## gaseous MoMeF2⁻, quintet, anion of: difluoro(methyl)molybdenum
r2SCAN-D4//ωB97X-D3(BJ) results
remark: the singlet is spin-contaminated, so the true gap may differ much
ΔE(quintet → singlet) excluding zero-point energy: 0.52 eV